Compound	Symmetry	Case	Theory	Remark	Result
Rh3Cu	I4/mmm	neutral Cu-site vacancy (V_{Cu}), simulation box of 32 atoms	HSE03	-	DOS near E_F (about ±0.4 eV) 0.876 states/eV per atom
B4PN3	Imm2	-	rev-vdW-DF2	doubtful: the cell and its end members may not have kept one structure	ΔE_mix vs. Fmm2 BN and Fmm2 BP 290.9 meV per atom
BaSrTiRuO6	F-43m	-	r2SCAN	-	DOS spin polarization near E_F -97.51 %; isotropic shear modulus μ (Hill approximation) 104.9 GPa; Young's modulus (Voigt–Reuss–Hill average) 265.2 GPa; largest on-site spin moment 1.249 μ_B; ν_H 0.265; aggregate compressional wave velocity V_P 7.217 km s⁻¹
Sc4CuTe	P21/m	S replacing Te (S_{Te}), on 1 of 4 sublattice sites	HSE06	-	DOS near E_F (about ±0.4 eV) 0.657 states/eV per atom
La3PdSn3Ge2	P31m	neutral Pd-on-Ge antisite, 27-atom cell	optB88-vdW	-	DOS near E_F (about ±0.4 eV) 0.532 states/eV per atom
ordered In0.6Al0.4As0.8Sb0.2	Imm2	(010) slab, film thickness 8.5 Å	PBEsol+D3	-	E_vac − E_VBM 4.70 eV
NbRhPtCu	I-4m2	-	r2SCAN	-	DOS near E_F (about ±0.2 eV) 0.407 states/eV per atom; Fermi velocity averaged over the Fermi surface 5.815 10⁵ m/s
Ir3Ni	P-6m2	-	PBEsol	-	DOS near E_F (about ±0.4 eV) 1.337 states/eV per atom
ordered Cd0.5Zn0.5O	Pna21	(010) slab, film thickness 3.4 Å	LDA	doubtful: it includes the strain energy of another functional's geometry	γ_surf 0.93 J/m²
Ta3Mo4	R-3m	(10-11) slab, film thickness 11.4 Å	N12	-	calculated bandgap 0.00 eV
MAX-phase V2GaC	-	Pb replacing Ga (Pb_{Ga}), on 1 of 8 sublattice sites	HSE06	-	DOS near E_F (about ±0.4 eV) 0.413 states/eV per atom
ScNiGa4	P21/m	-	r2SCAN+rVV10+SOC	-	DOS near E_F (about ±0.4 eV) 0.275 states/eV per atom